1. SrY₂NiO₅ (space group Pnma, no. 62): r2SCAN+U ρ 5.52 g cm⁻³, E_hull (compound itself excluded from the hull) 41 meV per atom
2. V3Co9Si4 (space group Pm-3m): PBEsol ρ 7.61 g cm⁻³, E_hull (compound itself excluded from the hull) 68 meV per atom, density of states at the Fermi level 1.14 per eV per atom